According to r2SCAN+rVV10, the etch step (*O)2SiF2 + HF(g) + H2O(g) → (*O)SiF3 + *OH + H2O(g) (HF breaking the Si-O back bond, with H2O as the proton's relay; once the site has reacted with 2 HF) on bare (0001) surface of α-quartz SiO2, capped by siloxane (Si–O–Si) bridges (1.44 nm² cell) (remark: charges from the smooth valence density) has a Bader charge of the reacting Si atom at the transition state of 3.29 e and a Bader charge of the reacting F atom at the transition state of -0.82 e.